First-principles data

Task: estimate the ωB97M-V//ωB97X-D3(BJ) result for the SiHBr⁻ + O dissociation channel of electron attachment to an isolated Si(O)HBr molecule (remark: not checked against measurements).
Answer: 0 K thermochemical threshold energy 4.72 eV

Q: What does r²SCAN give for amorphous Mo36Si18N46 (without spin) (remark: not checked against measurements; a learned potential made the glass)?
A: The ρ is 6.60 g cm⁻³ and the density of states at the Fermi level is 0.28 states/(eV atom).

Q: What does r2SCAN+rVV10 give for wurtzite AlN co-doped with Zn (8.33% of cation sites) and Ti (8.33% of cation sites) (stress-free, one quasi-random Al40Zn4Ti4N48 cell)?
A: The effective coordination number (ECN) of Al is 4.0, the average bond length of Al is 1.889 Å, the effective coordination number (ECN) of Zn is 4.0, the average bond length of Zn is 2.026 Å, the effective coordination number (ECN) of Ti is 4.0 and the average bond length of Ti is 1.922 Å.

Q: What does scalar-relativistic r2SCAN give for an isolated system of one neutral helium atom and one neutral indium atom (lowest electronic state found, spin-unrestricted)?
A: The spin-squared expectation value ⟨S²⟩ at 0.3 Å is 3.75, the spin-squared expectation value ⟨S²⟩ at 0.35 Å is 3.75, the spin-squared expectation value ⟨S²⟩ at 0.4 Å is 3.75, the spin-squared expectation value ⟨S²⟩ at 0.45 Å is 3.75, the spin-squared expectation value ⟨S²⟩ at 0.5 Å is 3.75 and the spin-squared expectation value ⟨S²⟩ at 0.6 Å is 3.75.

Task: estimate the rev-vdW-DF2//r2SCAN+rVV10 result for the reaction [C3H7O]* + MoCl5 → Cl* + [C3H7O]MoCl4 at a full inhibitor layer of isopropanol (bound by iPrOH + OH* → C3H7O* + H2O; 3.6 per nm²), less one molecule per cell, on a-Al₂O₃ slab with 7.2 surface OH per nm² (1.11 nm² cell) (remark: not checked against measurements; an unconfirmed saddle; one patch of a glass that a learned potential made; the slab has a lower form).
Answer: energy of the transition state with respect to the separated reactants -0.68 eV and E_TS − E_IS, with the adsorbed state as initial state (IS) 0.12 eV

Task: estimate the a mean-field microkinetic model on rev-vdW-DF2 (worse than guessing on published processes) result for thermal ALD of Ru on Ru(0001) from Ru(C6H6)(chd), then N2H4 (doses: 10 Pa for 2 s then 100 Pa for 10 s, with 5 s purges, chd: 1,3-cyclohexadiene) (remark: this model missed its lab check; the model has no sink for the precursor's carbon, so any that stays limits growth; unlimited, CVD-like growth from an endless supply of gas, with solid C favoured).
Answer: net Ru atom uptake per ALD cycle at 100 °C 5.0 atoms/nm²

Task: estimate the PBEsol ΔSCF on r2SCAN+rVV10 geometries result for a C atom (in C7H10Ru; bonded to 2 H and 2 C) of the adsorbed product of the step Si-H* + Ru(EtCp)(dmpd) → Si-Ru(EtCp)* + Hdmpd (dmpd = 2,4-dimethylpentadienyl) on Si(100)-(2×1), with one H on each dimer atom (coverage 0.85 per nm²) (remark: not checked against measurements; the product may have lower forms).
Answer: core-level C 1s binding-energy shift (relative to C bonded to 2 H and 2 C in gaseous Ru(EtCp)(dmpd)) -0.39 eV

Q: What does rev-vdW-DF2//r2SCAN+rVV10 give for the reaction N-H* + Sn(NMe2)4 → N-Sn(NMe2)3* + HNMe2 (first ligand exchange) on α-cristobalite SiO₂(101) at a coverage of 4.9 NH₂ nm⁻² (1.63 nm² cell) (remark: not checked against measurements; the surface is metastable, as it has a lower form)?
A: The adsorption energy of the reactant before it reacts (negative values mean binding) is -0.79 eV, the reaction energy from separated reactants to separated products is -0.54 eV, the reaction energy at the most stable site found, from separated reactants to separated products is -0.67 eV, the reaction energy excluding product desorption (separated reactants to adsorbed products) is -0.52 eV and the desorption energy E_des (gaseous product) is -0.02 eV.